Compound & System & Theory & Remark & Quadrupole coupling C_Q of ⁷¹Ga [MHz] \\
\hline
amorphous Ga-Zn oxide (Ga:Zn = 5:1) & Ga atom (bonded to 4 O; 3.91 Å from the defect) (the lower in coupling of 2 such) at interstitial H (charge -1; as H on metal; nearest metals Ga at 1.6 Å, Ga at 1.7 Å, Ga at 2.8 Å, Ga at 3.0 Å and Ga at 3.1 Å) & HSE06 on r2SCAN geometries & such values missed their lab check; a learned potential made the glass; usually not the lowest form at this charge & 21.2 \\